Crystal	Symmetry	Theory	Average distance between Ag and its 3 nearest neighbours [Å]
orthorhombic LiAgO	No. 65	r2SCAN	2.278